Calculated properties

TM predicts that monoclinic Ti4CoNiAl5 [Pm, no. 6] (-3% biaxial strain in the (010) plane) has a calculated band gap Eg of 0.00 eV.